- gas-phase dissociation TaCl3(OiPr)2 → TaCl3(OiPr) + OiPr: r2SCAN-D4//ωB97X-D3(BJ) (remark: not checked against measurements) bond strength (BDE, 0 K) 4.26 eV
- gas-phase dissociation NbCl4(OiPr) → NbCl3(OiPr) + Cl: ωB97M-V//ωB97X-D3(BJ) (remark: not checked against measurements) bond strength (BDE, 0 K) 3.05 eV
- the gas-phase dissociation Ti(OMe)3(OSiMe3) → Ti(OMe)3 + OSiMe3: B2GP-PLYP-D3(BJ)//ωB97X-D3(BJ) (remark: not checked against measurements) bond strength (BDE, 0 K) 5.03 eV
- gas-phase dissociation ScCl2(NEt2) → ScCl2 + NEt2: PBE0-D3(BJ)//ωB97X-D3(BJ) (remark: not checked against measurements) bond strength (BDE, 0 K) 3.88 eV
- the gas-phase dissociation ScPhCl2 → ScCl2 + Ph: ωB97M-V//ωB97X-D3(BJ) (remark: not checked against measurements; unsure, as CCSD(T) disagrees) bond strength (BDE, 0 K) 3.43 eV
- gas-phase dissociation Te(OiPr)2 → Te(OiPr) + OiPr: PBE0-D3(BJ)//ωB97X-D3(BJ) (remark: not checked against measurements) bond strength (BDE, 0 K) 2.32 eV
- the gas-phase dissociation Zr(NMe2)3(SMe) → Zr(NMe2)3 + SMe: ωB97M-V//ωB97X-D3(BJ) (remark: not checked against measurements) bond strength (BDE, 0 K) 3.85 eV
- dissociation of SiCl3(OAc) into SiCl2(OAc) and Cl in the gas phase: CCSD(T)//ωB97X-D3(BJ) (remark: not checked against measurements) bond strength (BDE, 0 K) 4.78 eV
- gas-phase dissociation Ti(OMe)4(AsH3) → Ti(OMe)3(AsH3) + OCH3: r2SCAN-D4//ωB97X-D3(BJ) (remark: not checked against measurements) bond strength (BDE, 0 K) 4.19 eV
- gas-phase dissociation MnCp(CO)(NCMe) → Mn(CO)(NCMe) + Cp, NCMe: acetonitrile: r2SCAN-D4//ωB97X-D3(BJ) (remark: not checked against measurements; a ground state's spin is unsure) bond strength (BDE, 0 K) 3.11 eV
- gas-phase dissociation LaCl2(NEt2) → LaCl2 + NEt2: ωB97M-V//ωB97X-D3(BJ) (remark: not checked against measurements) bond strength (BDE, 0 K) 3.79 eV
- loss of CO from Cr(C2H4)(CO)4 to give Cr(C2H4)(CO)3 in the gas phase: PBE0-D3(BJ)//ωB97X-D3(BJ) (remark: not checked against measurements) bond strength (BDE, 0 K) 1.81 eV
- gas-phase dissociation SiF(OMe)3 → Si(OMe)3 + F: CCSD(T)//ωB97X-D3(BJ) (remark: not checked against measurements) bond strength (BDE, 0 K) 7.12 eV
- dissociation of GaCl2(NiPr2) into GaCl(NiPr2) and Cl in the gas phase: B2GP-PLYP-D3(BJ)//ωB97X-D3(BJ) (remark: not checked against measurements) bond strength (BDE, 0 K) 4.33 eV
- gas-phase dissociation MnCp(CO)(NH3) → MnCp(NH3) + CO: B2GP-PLYP-D3(BJ)//ωB97X-D3(BJ) (remark: not checked against measurements; a ground state's spin is unsure; spin-contaminated) bond strength (BDE, 0 K) 0.63 eV